* HBTeO4 in P1: hybrid DFT (HSE06) calculated energy band gap 5.1 eV
* KPt2Si2 in I4/mmm, #139: DFT (r2SCAN) crystallographic density Dx 8.45 g/cc, E_coh 4.84 eV per atom, electronic DOS g(EF) 0.411 per eV per atom